First-principles data

Co2Si-type dinickel germanide, +1.5% equibiaxial strain in (010), other strain components zero | GGA-PBE | average nearest-neighbour interatomic distance 2.410 Å | shortest Ni–neighbor distance in the first coordination shell 2.393 Å | distance from Ni to its farthest first-shell neighbor 2.890 Å
tetragonal GaIn3P4 (P-4m2, tetragonal) | GGA-PBE | cell volume per atom 25 A^3/atom
cubic Na3NbS4 (I-43m, cubic) | PET-OMat-S (machine-learned potential) | elastic tensor component C11 40.72 GPa | elastic tensor component C12 12.40 GPa | elastic tensor component C44 -7.86 GPa
Ga2STe2, 2D sheet | r2SCAN meta-GGA | WF 5.2 eV